Simulation summary

amorphous indium gallium oxide with an atomic In:Ga ratio of 1:5, O atom (bonded to 3 Ga; 3.61 Å from the defect) at interstitial H (charge -1; as H on metal; nearest metals Ga at 1.7 Å, Ga at 1.8 Å, Ga at 2.7 Å, Ga at 3.2 Å and Ga at 3.2 Å) by DFT-r2SCAN (remark: such values missed their lab check; a learned potential made the glass; usually not the lowest form at this charge) → ¹⁷O quadrupole coupling constant (C_Q) 5.13 MHz, quadrupole asymmetry parameter η 0.24
an O vacancy near the interface of SiO2 on Si0.75Ge0.25(001) strained to Si, 0.9 Å into the Si0.75Ge0.25 from interface 1, total charge 0, reaction: Si-Si + HCl → Si-Cl + H-Si by DFT-r2SCAN (remark: one path at one site in one model; an end point may not be fully relaxed; not checked against measurements) → EIS − E(site⁰) − E(HCl, gas) 0.53 eV, final-state energy relative to the isolated neutral site and gas-phase HCl -0.62 eV
rearranged a-Si3N4 with F and NH, loaded with 0.9 adsorbed HF per nm², surface area of 1.16 nm² per cell by r2SCAN+rVV10 (remark: a rebuilt layer, which a real surface needn't reach; one patch of a glass that a learned potential made) → q_Si from Bader analysis before modification, averaged over surface Si that will bond to 1 added F 3.16 e, ⟨q_Bader⟩ after modification, surface Si coordinated by 1 added F 3.25 e, mean d(Si–N) of intact back bonds, pre-modification, surface Si receiving 1 added F 1.776 Å, avg. Si-N back bond length, modified surface, intact bonds, surface Si with 1 added F 1.725 Å
amorphous InGaZnO4, Ga atom (with a share of the trapped electrons; neighbours O at 1.88, 1.95 and 2.03 Å; nearest metal Zn at 2.51 Å; 1.62 Å from the defect) at an O vacancy with one H 2.1 Å away (charge -1; as H on metal; the missing O was bonded to 1 Ga and 2 Zn; the metals nearest to the vacant site are Zn at 1.4 Å, Ga at 1.6 Å, Zn at 2.8 Å, Zn at 3.4 Å and Zn at 3.6 Å) by HSE06 on r2SCAN geometries (remark: such values missed their lab check; a learned potential made the glass; metals trap two of the electrons, and in HSE06 such forms are almost never as stable as charge +1) → gallium-71 quadrupolar coupling C_Q -33.7 MHz, quadrupole asymmetry parameter η 0.43
reaction Mo(PF3)6* → Mo(PF3)5* + PF3* on Si-terminated tetragonal MoSi2(112) precovered with 1.2 N(CH3)2 per nm², in-plane cell area 1.65 nm² by RPBE//rev-vdW-DF2 → transition-state energy referenced to the vapour-phase reactant 1.93 eV, difference in gas-referenced transition-state energy between the covered and clean surfaces (covered − clean) -0.04 eV
gallium dangling bond back-bonded to three nitrogen atoms near the interface of SiO2 on polar Al0.25Ga0.75N faces, 0.6 Å into the Al0.25Ga0.75N from interface 1, the metal face, (0001), of Al0.25Ga0.75N against SiO2, total charge 0, reaction: among the atoms of Ga-Cl + H2O, a step that breaks Al-Cl and forms Al-O by r2SCAN+rVV10 + transition-state theory with a kT/h prefactor (remark: one path at one site in one model; a more direct path may be much lower; may include a change elsewhere in the stack; not checked against measurements) → log10 k_rev [s⁻¹] at 125 °C -10.8, log10 k_rev [s⁻¹] at 400 °C -0.9
clean Cu(111) surface, Cl atom (bonded to 3 Cu of the surface; one of 2 alike) of the adsorbed product of the step WCl4* → WCl3* + Cl* (earlier: WCl5 dissociates at its bond to Cl), coverage = 1.14/nm2 by r2SCAN ΔSCF on r2SCAN+rVV10 geometries (remark: its lab check passed, but had no case like this; the product may have lower forms) → Cl 2p3/2 core-level binding energy (CLBE, Fermi-level reference, aligned to one measured peak) 198.26 eV
amorphous indium gallium oxide with an atomic In:Ga ratio of 1:2, Ga atom (bonded to 4 O at 1.84 to 1.90 Å) (the higher in coupling of 2 such), defect-free, melt-quenched sample 4 by r2SCAN with semicore states (remark: such values missed their lab check; a learned potential made the glass) → gallium-71 quadrupolar coupling C_Q 18.9 MHz
Si(100)-2×1 slab with the dangling bond of every dimer atom saturated by one H, reaction Si-H* + GaMe3 → Si-Me* + GaHMe2 (ligand's swap with surface hydrogen), in-plane supercell area of 1.18 nm² by r2SCAN+rVV10 → length of the newly formed Si–C bond in the product 1.90 Å
manganese-doped 2H-WSe2 (P63/mmc) at a doping level of 6.7×10²⁰ atoms/cm³ (4.17% W-site substitution), no SOC, bulk layered, periodic neutral dopants at the undoped r2SCAN+rVV10 lattice constants, mm2 site by LAK on r2SCAN+rVV10 geometries (remark: not checked against measurements; another form is close in energy, and other methods may prefer it; one dopant per cell can't show mixed charge states) → number of free carriers each dopant contributes to the host bands 0.00
rock salt AlN with Sr on 12.5% of the cation sites and Ti on 12.5% of the cation sites, stress-free, one quasi-random Al36Sr6Ti6N48 cell by DFT (LDA) (remark: the same calculation in r2SCAN+rVV10 missed its lab check) → ΔE relative to wurtzite 267.8 meV per formula unit
clean Ir(111) surface, band of the antisymmetric deformation of CH3 bonded to N (the lower in wavenumber of 2 such; 2 modes per cell) at the reacting site before the step SiMe3* → SiMe2* + Me* (earlier: SiMe3(NMe2) dissociates at its bond to NMe2), in-plane cell area of 1.0 nm² by DFT-PBEsol (remark: not checked against measurements) → integrated IR absorption intensity per cell, polarised along the surface normal 0.4 km/mol
bond-cleaving attack of Cl⁻ in water on the Ti–N bond of Ti(OH)3-NHTi(OH)3 (a model cluster for an oxidized Ti nitride surface), 1 M etchant, 3 more waters treated explicitly, bond from the metal to the incoming group forms first by PBE0-D3(BJ)/SMD//B3LYP-D4 (remark: this method missed its lab check; the metal has fewer neighbors than in many solids, so may react far more easily than its film; the metal may hold too few waters; ωB97M-V's barriers on metals are below measured ones; forms with a further bridge, which can be much lower, were left out) → effective activation Gibbs energy at 25 °C (maximum rise above the lowest preceding minimum, reactants included) 28.7 kJ mol⁻¹, log10 of the pseudo-first-order Eyring rate constant per bond in s⁻¹ at 25 °C and 1 mol/L etchant 7.8
α-cristobalite SiO2(101) with 4.9 single silanols per nm², band of the skeletal bend at C bonded to O and Ru (mixed with the skeletal bend at Ru bonded to two C and three O; the higher in wavenumber of 2 such; 2 modes per cell) at the reacting site after the step O-Ru(C5H5)(CO)2* + H2O → O-Ru(OH)(CO)2* + CpH (earlier: RuCpEt(CO)2 binds at O-H and loses Et as C2H6), 1.6 nm² cell by r2SCAN+rVV10 (remark: the product may have lower forms) → proportion of the band due to the named motion 35 %
S at the (21-31) twin boundary in hcp Ru, Ru substitutional site, 1.3 Å off the boundary plane, 1 solute/0.93 nm² by DFT-r2SCAN (remark: this method missed its lab check) → ΔE_seg (bulk Ru substitutional reference, negative = exothermic segregation) -2.14 eV
formation of [Bi(H3SiO4)2(H2O)3]⁺ from [Bi(H3SiO4)(H2O)7]²⁺ and H3SiO4⁻ with release of 4 H2O in aqueous solution, ligand, in any protonation state: silicate by LC-ωPBE-D3(BJ)/SMD//B3LYP-D4 with no outer waters (remark: the same calculation in ωB97M-V/SMD missed its lab check; the method's mean absolute error on like measurements is 10.4 log units) → log K for binding at 25 °C 20.7
Al(CH3)Cl* → Al(CH3)* + Cl* on Al/Ru-terminated RuAl(110) by harmonic transition-state theory on optB88-vdW//rev-vdW-DF2 (remark: the same calculation in rev-vdW-DF2 missed its lab check on barriers) → 200 °C forward rate constant, log10(k/s⁻¹) 11.3, 300 °C forward rate constant, log10(k/s⁻¹) 11.5, 400 °C forward rate constant, log10(k/s⁻¹) 11.6, log10 of the reverse reaction rate per site in s⁻¹ at unit coverages and 300 °C 11.2
amorphous indium gallium oxide with an atomic In:Ga ratio of 2:1, O atom (bonded to 2 In and 2 Ga; 3.91 Å from the defect) at interstitial H (charge +1; as a hydroxyl; nearest metals Ga at 2.4 Å, Ga at 2.4 Å, Ga at 2.4 Å, In at 2.8 Å and In at 2.9 Å) by HSE06 on r2SCAN geometries (remark: such values missed their lab check; a learned potential made the glass) → ¹⁷O quadrupole coupling constant (C_Q) 3.26 MHz
antipolar orthorhombic (Pbca) HfO2 with Ce on 6.25% of the cation sites, clamped to the polar phase's (001) plane at +3% biaxial strain, in its own lowest orientation, one quasi-random Hf30Ce2O64 cell by r2SCAN+rVV10 → ECN of Ce 6.7, average bond length of Ce 2.283 Å, ECN of Hf 6.8, average bond length of Hf 2.158 Å, ECN of O 3.4, average bond length of O 2.161 Å
the reaction NiCp(NO)* → Ni(NO)* + (Cp)* on Ni-terminated δ-Ni2Si(100) (axes b < a < c) precovered with 3.8 Cl per nm², 1.05 nm² cell by optB88-vdW//rev-vdW-DF2 (remark: the same calculation in rev-vdW-DF2 missed its lab check on clean surfaces' barriers; the layer rearranges into a higher form than its reference, and a lower one may exist; an adsorbate's ring lies on the surface, and has nearly left its metal; the barrier may be too high, as the path starts above the reactants' lowest state) → activation energy (Ea) relative to the adsorbed reactant state 1.19 eV
first intermediate of F⁻ attack on the Ge-O bond of the GeO2 cluster model Ge(OH)3-OGe(OH)3 in aqueous solution, 4 further explicit waters, etchant at 1 mol/L, associative path; at this point: adduct by ωB97M-V/SMD//B3LYP-D4 → bond order (Wiberg) of the Ge–O linkage to the departing fragment 0.61, IAO charge on the central Ge atom 1.76 e, IAO partial charge of the leaving oxygen atom -0.97 e, new-bond Ge–F Wiberg index 0.46
Ba/Ta co-doped orthorhombic Pbcn HfO2 with 3.12% Ba and 6.25% Ta on the cation sites, zero stress, one Hf29Ta2BaO64 special quasirandom structure (SQS) by HSE06 on r2SCAN+rVV10 geometries (remark: not checked against measurements) → energy above the polar orthorhombic phase (Pca2_1) -19.7 meV per formula unit
Si dangling bond (backed by three O) with added O near the interface of SiO2 on Si(110), d_int = 4.3 Å (in a-SiO2, from interface #2) by DFT-HSE06 (remark: one site in one model; this method missed its lab check) → A_iso(17O) of the atom with the highest spin population, q = 0 -36.3 MHz
Al–Ti co-doped polar o-phase Hf0.5Zr0.5O2 (Pca2_1) with Al on 6.25% and Ti on 3.12% of cation sites, compensated by vacancies on 1.56% of O sites, stress-free, single Zr15Hf14Al2TiO63 special quasirandom structure, collective polarization reversal through the nonpolar tetragonal intermediate by r2SCAN+rVV10 (remark: this method missed its lab check; the tetragonal structure is distorted; real films switch at far lower fields) → intrinsic coercive field for forward switching, from the steepest slope of the energy path 10.0 MV/cm, backward-switching intrinsic Ec, from the steepest gradient of the energy–polarization path 6.0 MV/cm
hydrolysis of the Ge–Si bond in the SiGe cluster model Ge(SiH3)(OH)F-SiH3 by H2O in aqueous solution, associative route in pure H₂O, 3 explicit waters in addition to the reactants by ωB97M-V/SMD//B3LYP-D4 (remark: this method missed its lab check) → free energy of the pre-reaction complex with respect to the isolated reactants at 25 °C 14.4 kJ mol⁻¹, G(first intermediate, adduct) − G(separated reactants) at 25 °C 65.4 kJ mol⁻¹, Gibbs free energy change ΔG on going from the separated reactants to the second TS (Ge–Si scission) at 25 °C 158.3 kJ mol⁻¹, ΔG of the second intermediate vs. separated reactants (bond broken, new group bound to the center, 25 °C) 155.6 kJ mol⁻¹, relative Gibbs energy of the post-reaction complex (25 °C, separated reactants as zero) -12.6 kJ mol⁻¹
clean Rh(111) surface, O atom (in Cl2OW; bonded to W, and to Rh of the surface) of reacted WOCl4 (split into Cl2OW (on Rh) and 2 × Cl (on Rh)), coverage = 1.01/nm2 by PBEsol ΔSCF on r2SCAN+rVV10 geometries (remark: not checked against measurements; other products may be lower) → O 1s binding energy shift relative to O bonded to W in gas-phase WOCl4 (work function of the adsorbate-free surface added) -3.08 eV
β-Ga2O3 (C2/m), N–Zn complex (N_O–Zn_Ga), charge +3, spin 1/2, on the Ga site with 4 O at a mean 1.84 Å and the O site with 3 Ga at a mean 1.91 Å, about Cs symmetry, nucleus: N with 2 O at 1.36 Å, part of the defect and with the most spin by DFT-HSE06 → isotropic part of the nitrogen-14 hyperfine tensor 39.2 MHz, axial part b of the ¹⁴N hyperfine interaction (A∥ = a_iso + 2b) 40.4 MHz, ¹⁴N nuclear quadrupole coupling constant 4.61 MHz, η 0.32, spin density integrated over the atom's Voronoi cell 0.658 electrons, PAW-sphere s spin population of the atom 0.022 electrons
β-ZrF4(100), ligand transfer F* + CH3COCl → Cl* + CH3COF, which hands Cl to a top Zr atom (originally bonded to 6 F), 1.54 nm² cell by r2SCAN+rVV10 (remark: this method missed its lab check on barriers; a higher saddle may lie on the way; a lower path may exist) → activation barrier relative to the adsorbed state 0.97 eV, TS energy relative to separated reactants -0.34 eV, backward barrier from an intermediate 0.09 eV, overall activation energy with desorption included, taken as the largest climb from any state to a later one 1.40 eV
F⁻ production by DEA to gas-phase MoF5(NiPr2) with MoF4(NiPr2) as the neutral fragment by B2GP-PLYP-D3(BJ)//ωB97X-D3(BJ) (remark: not checked against measurements) → thermochemical onset at 0 K 0.11 eV
GaN, Fe–Zn complex (Fe_Ga–Zn_Ga), charge -1, spin 5/2, about Cs symmetry, nucleus: Zn with 4 N at 2.02 to 2.03 Å, part of the defect, 3.17 Å from the atom with the most spin by DD-PBE0 on HSE06 geometries → ⁶⁷Zn quadrupolar coupling constant CQ 3.33 MHz, spin density integrated over the atom's Voronoi cell 0.013 electrons
atomic N adsorbed on Al/Co-terminated CoAl(110) precovered with 6.6 Al(CH3) per nm², 0.91 nm² cell by rev-vdW-DF2 → q_Bader(ads) -1.67 e, work function change upon adsorption, ΔΦ -0.17 eV, ω_max of the adsorbate (harmonic) 772 cm⁻¹
clean Mo(110) surface, band of the C-O stretch of O bonded to C and two Mo (the lower in wavenumber of 2 such; one mode per cell) at the reacting site after the step W(CO)6 → W(CO)5* + CO*, in-plane cell area of 1.1 nm² by rev-vdW-DF2 (remark: such values missed their lab check in r2SCAN+rVV10; the product may have lower forms) → ω_harm 1052 cm⁻¹